When an O vacancy holding one H (charge 0; as H on metal; the missing O was bonded to 1 In, 1 Ga and 1 Zn; nearest metals Ga at 1.3 Å, Zn at 2.2 Å, In at 2.3 Å, In at 3.1 Å and Ga at 3.5 Å) in melt-quenched amorphous InGaZnO4 (quench rate 270 K/ps) is calculated with HSE (remark: not checked against measurements; a learned potential made the glass; it may ionize in a larger cell), the energy relative to the mean of the two neighbouring charge states (positive if this form is never stable) is 1.02 eV.